crystal  system  functional  remark  result
SiO$_{2}$ (amorphous, Si-CH$_{3}$ coverage 4.1 nm⁻²)  Si atom (in a molecule with no bond to the surface; bonded to 2 H and 2 N) of intact adsorbed SiH2(NEt2)2, adsorption density 0.69 nm⁻²  r2SCAN ΔSCF on r2SCAN+rVV10 geometries  its lab check passed, but had no case like this; one small patch, and a learned potential made the glass  silicon 2p3/2 ionisation energy referred to the adsorbate-free surface's vacuum level after calibration against a single measured line 105.34 eV; binding energy offset of the silicon 2p3/2 photoemission peak from the substrate's own peak -2.75 eV; initial-state contribution to the Si 2p3/2 core-level shift relative to the substrate peak -2.44 eV; final-state component of the Si 2p3/2 CLS (referenced to the substrate line) -0.31 eV
a-Al$_{2}$O$_{3}$ with 7.2 F/nm²  reaction Al* + F* + Si(CH3)3(OCH3)(g) → Al(OCH3)* + SiF(CH3)3(g) at a top Al atom (originally bonded to 2 O and 2 F), surface area of 1.11 nm² per cell  HSE06-D3(BJ)//r2SCAN+rVV10  not checked against measurements; one patch of a glass that a learned potential made; the surface is metastable, as it has a lower form  energy of reaction for ligand uptake -0.49 eV
BuSH adsorbed on β-Si3N4(0001) with 6.0 NH2 and 6.0 NH per nm²  coverage 0.67 per nm², intact  r2SCAN+rVV10  -  E$_{def}$(surface) 0.01 eV; energy cost of distorting the adsorbate from its free geometry to its adsorbed geometry 0.01 eV; interaction energy between the deformed adsorbate and the deformed surface -0.54 eV; nonlocal dispersion contribution to the adsorption energy -0.30 eV
reaction Al(CH3CH(CH2)CH3)2(acac)* → Al(CH3CH(CH2)CH3)(acac)* + CH3CH(CH2)CH3* on Al-terminated RuAl(100)  acac: acetylacetonate  optB88-vdW//rev-vdW-DF2  the same calculation in rev-vdW-DF2 missed its lab check  activation energy from the adsorbed reactant 0.82 eV; transition-state energy referenced to the vapor-phase reactant -2.31 eV
clean InN(10-10)  reaction Ga (adatom) + In (top layer) → Ga (top layer) + In (adatom) (incorporation of an adatom), 1.61 nm² cell  HSE06-D3(BJ)//r2SCAN+rVV10  not checked against measurements; its electronic state is in doubt  E$_{inc}$ (negative = favorable) -1.18 eV
Br-covered Mo(110) (3.6 Br atoms per nm² on the terrace)  etch step *MoBr3 + *Br → MoBr4(g) (the Mo is an adatom, and takes Br from the terrace), surface area of 1.12 nm² per cell  r2SCAN+rVV10  not checked against measurements  ΔE‡ from an intermediate 0.32 eV; activation energy of the reverse reaction, measured from an intermediate 0.41 eV
Rh(111) surface reaction C$_{6}$H$_{6}$* + O* → c-CCHCHCHCHCH* + OH*  -  RPBE//rev-vdW-DF2  -  ΔE‡ from the separately adsorbed reactants 1.80 eV
free pair of neutral sodium and ruthenium atoms  lowest-energy electronic solution found  scalar-relativistic r2SCAN  -  E$_{HOMO}$ at R = 0.2 Å -4.10 eV; E$_{HOMO}$ at R = 0.25 Å -3.31 eV; E$_{HOMO}$ at R = 0.3 Å -3.48 eV; E$_{HOMO}$ at R = 0.35 Å -3.88 eV; E$_{HOMO}$ at R = 0.4 Å -4.43 eV; E$_{HOMO}$ at R = 0.45 Å -4.90 eV